{"compound": "As1 Cl1 Ta1", "space_group": "R3m", "system": "two-dimensional crystal, 3-layer-thick film", "method": "DFT-r2SCAN", "average DOS within approximately ±0.2 eV of the Fermi level [states/eV per atom]": 0.459}